Task: estimate the HSE result for monoclinic TaZnCd2In3 in No. 12.
Answer: mean atomic volume 21.9 Å³/atom